Calculated properties

Task: estimate the r2SCAN+rVV10 result for non-crystalline Sn0.46In0.27Al0.16Zn0.11O1.68 (remark: a learned potential made the glass; this method failed its lab check; its conductivities tend to be low).
Answer: AF thermal conductivity at 300 K 0.819 W m⁻¹ K⁻¹ and Dth at 300 K 0.327 mm²/s

Task: estimate the r2SCAN+rVV10 result for amorphous Ge31Sb11Te58 (remark: a learned potential made the glass; this method failed its lab check; its conductivities tend to be low).
Answer: AF thermal conductivity at 300 K 0.163 W m⁻¹ K⁻¹ and Dth at 300 K 0.131 mm²/s

Q: What does r2SCAN+rVV10 give for non-crystalline zirconium lanthanum oxynitride (La/(Zr+La) = 0.18, N/(N+O) = 0.42) (remark: a learned potential made the glass; this method failed its lab check; its conductivities tend to be low)?
A: The AF thermal conductivity at 300 K is 0.902 W m⁻¹ K⁻¹ and the Dth at 300 K is 0.390 mm²/s.

Q: What does r2SCAN+rVV10 give for non-crystalline silicon zirconium oxynitride (Zr/(Si+Zr) = 0.25, N/(N+O) = 0.14) (remark: a learned potential made the glass; this method failed its lab check; its conductivities tend to be low)?
A: The AF thermal conductivity at 300 K is 0.831 W m⁻¹ K⁻¹ and the Dth at 300 K is 0.434 mm²/s.

Q: What does r2SCAN+rVV10 give for non-crystalline Ta0.59Y0.22Al0.19O2.09 (remark: a learned potential made the glass; this method failed its lab check; its conductivities tend to be low)?
A: The AF thermal conductivity at 300 K is 0.730 W m⁻¹ K⁻¹ and the Dth at 300 K is 0.319 mm²/s.

Q: What does r2SCAN+rVV10 give for amorphous Ge41As25Se34 (remark: a learned potential made the glass; this method failed its lab check; its conductivities tend to be low)?
A: The AF thermal conductivity at 300 K is 0.206 W m⁻¹ K⁻¹ and the Dth at 300 K is 0.136 mm²/s.

Task: estimate the r2SCAN+rVV10 result for non-crystalline Te0.73Ag0.13P0.09Se0.05 (remark: a learned potential made the glass; this method failed its lab check; its conductivities tend to be low).
Answer: AF thermal conductivity at 300 K 0.159 W m⁻¹ K⁻¹ and Dth at 300 K 0.125 mm²/s

Task: estimate the r2SCAN+rVV10 result for non-crystalline Zr0.51Ti0.39Hf0.1Ox (remark: a learned potential made the glass; this method failed its lab check; its conductivities tend to be low).
Answer: AF thermal conductivity at 300 K 1.03 W m⁻¹ K⁻¹ and Dth at 300 K 0.400 mm²/s